Calculated properties

## (101)-oriented orthorhombic Bi2S3 surface
r2SCAN results
surface energy σ: 0.22 J/m2

## (01-15)-oriented ScCuSb surface [R3m, rhombohedral]
r2SCAN results
surface energy σ: 1.24 J/m2

## (110)-oriented SrAl2O4 surface [P2_1, monoclinic]
r2SCAN results
surface energy σ: 1.48 J/m2

## (101)-oriented Bi2O3 surface [P2_12_12, orthorhombic]
r2SCAN results
surface energy σ: 0.43 J/m2

## (101)-oriented Be2Sn3Se3S3Cl4 surface [P-1, triclinic]
r2SCAN results
surface energy σ: 0.13 J/m2

## CuZn3Zr4N8 [Cm], (20-1) surface
r2SCAN results
surface energy σ: 1.33 J/m2

## (001)-oriented SrLa2Al3O9 surface [P4/mmm, tetragonal]
r2SCAN results
surface energy σ: 1.31 J/m2

## (0001)-oriented RaB2O4 surface [R-3c, rhombohedral]
r2SCAN+rVV10 results
surface energy σ: 0.56 J/m2

## (0001)-oriented TlScHf2N2 surface [P6_3/mmc, hexagonal]
LDA results
surface energy σ: 1.99 J/m2

## (211)-oriented AlSbO4 surface [I4_1md, tetragonal]
r2SCAN+rVV10 results
remark: may be polar
surface energy σ: 2.08 J/m2

## (101)-oriented CaLa3Hf2Ru2O12 surface [P1, triclinic]
r2SCAN results
surface energy σ: 1.32 J/m2

## (11-22)-oriented YAl4N5 surface [P6_3mc, hexagonal]
r2SCAN results
remark: may be polar
surface energy σ: 1.67 J/m2

## (11-1)-oriented Al2Ge2O7 surface [C2/c, monoclinic]
r2SCAN results
surface energy σ: 1.18 J/m2

## LaTh2NbO8 [I-42m], (111) surface
r2SCAN results
surface energy σ: 1.13 J/m2

## (100)-oriented Sr3Bi2Si3S12 surface [Ia-3d, cubic]
r2SCAN+rVV10 results
remark: may be polar
surface energy σ: 0.73 J/m2

## Ni2GeSe [Pmma], (011) surface
r2SCAN+rVV10 results
remark: perhaps lowered by a distortion
surface energy σ: 1.04 J/m2

## (11-23)-oriented HoScReOs3 surface [R3m, rhombohedral]
r2SCAN results
surface energy σ: 2.50 J/m2

## (106)-oriented FeRh surface [P4/nmm, tetragonal]
r2SCAN results
surface energy σ: 2.20 J/m2

## (211)-oriented Ta4MnSi3 surface [I4/mcm, tetragonal]
r2SCAN results
surface energy σ: 2.66 J/m2

## (311)-oriented L21 Ni2HfGa surface, no spin
r2SCAN results
surface energy σ: 2.16 J/m2

## (30-31)-oriented BaPt2Au3 surface [P6/mmm, hexagonal]
r2SCAN results
surface energy σ: 1.03 J/m2

## (102)-oriented MnFeCo2 surface [P4/mmm, tetragonal]
r2SCAN results
surface energy σ: 2.53 J/m2

## MgNiPdIn [F-43m], (221) surface, no spin
r2SCAN results
surface energy σ: 1.31 J/m2

## (100)-oriented Y2Pd surface [Fd-3m, cubic]
r2SCAN results
surface energy σ: 1.15 J/m2